We ran r2SCAN+rVV10 on CaBe₂As₂ [Pnma] and found that its bulk modulus B0 is 77 GPa.